{"compound": "Ba2Sc2O5", "space_group": "Pbam, #55", "method": "HSE06 with spin-orbit coupling where it matters, at 300 K", "n-type DOS effective mass m_d* at the HSE06 level [m₀]": 1.09}